Compound	Symmetry	Method	Result
CoLi$_{2}$O$_{2}$	P-3m1, #164	r2SCAN+U	D$_{calc}$ 4.07 g/cc; decomposition energy (negative if stable) 6 meV atom⁻¹
Br$_{3}$Cl$_{3}$Cs$_{2}$MnTl	I4/mmm, #139	r2SCAN+rVV10	D$_{calc}$ 4.50 g/cc; decomposition energy (negative if stable) 45 meV atom⁻¹; E$_{coh}$ 3.20 eV per atom